A substitutional sulfur impurity at the phosphorus site in Ca2Ni4PAs3 (P-4m2) (1 out of 4) was studied in DFT-PBEsol, where its energy of substitution equals -0.02 eV.
hexagonal tantalum heminitride (P-31m) was studied in rev-vdW-DF2, where its DOS near EF (about ±0.4 eV) equals 0.375 states/eV per atom.